DFT results

When MoNbS₂Se₂ in P6̄m2 is calculated with DFT (LDA) (remark: doubtful: it includes the strain energy of another functional's geometry), the energy of formation is -0.95 eV/atom.

When Y3Au2Ga in P4/mmm is calculated with PET-OMat-S (machine-learned potential), the energy of formation is -0.79 eV/atom.

We ran DFT (r2SCAN) on BePbPAs in I212121 and found that its shear modulus (Hill average) is 42.45 GPa, its Young's modulus (Hill average) is 104.7 GPa, its Poisson's ratio (Hill average) is 0.233, its longitudinal speed of sound in a polycrystal is 4.490 km/s, its transverse speed of sound in a polycrystal is 2.649 km/s and its elastic Debye temperature is 311.4 K.

When Ti₂Sn intermetallic in I4/mmm is calculated with DFT (PBEsol), the density of states within about 0.2 eV of the Fermi level is 1.067 states/eV per atom, the mean Fermi velocity is 1.906 10⁵ m/s, the Drude plasma energy (mean over directions) is 2.636 eV, the Drude plasma energy (in the basal plane) is 2.393 eV, the Drude plasma energy (along c) is 3.064 eV and the resistivity times mean free path, ρλ (mean over directions) is 16.13 10⁻¹⁶ Ω m².

We ran hybrid DFT (HSE06) on the strontium oxide SrO₂ in Cmcm and found that its computed smallest direct gap is 4.800 eV.

We ran PBEsol+D3 on HKS in P2₁/m ((001) biaxial strain, ε = -1.2%) and found that its energy relative to the unstrained cell is 0.995 meV/atom and its mean in-plane stress, positive in tension is -0.535 GPa.

We ran DFT (r2SCAN) on Al₂Au₂S₃Se in C2 and found that its computed smallest direct gap is 2.641 eV.

We ran DFT (r2SCAN) on MoCuAl₄ intermetallic in I4/mmm (keeping the TiCuAl₄ lattice) and found that its computed band gap is 0.00 eV.